Simulation summary

r2SCAN+rVV10 gives monoclinic W2TeSeS2 (space group No. 6) (temperature: 300) a r2SCAN BTE lattice thermal conductivity along c at 300 K of 4.37 W/mK.